Simulation summary

1. one CO molecule on free-standing graphene with a six-atom hole (one ring) whose 6 rim atoms are replaced by O, at the transition state for passing through: r²SCAN+rVV10 harmonic wavenumber of the guest with the sheet held still (highest mode) 2207 cm-1, harmonic wavenumber of the guest with the sheet held still (2nd highest mode) 171 cm-1, harmonic wavenumber of the guest with the sheet held still (3rd highest mode) 165 cm-1, harmonic wavenumber of the guest with the sheet held still (4th highest mode) 138 cm-1, harmonic wavenumber of the guest with the sheet held still (5th highest mode) 133 cm-1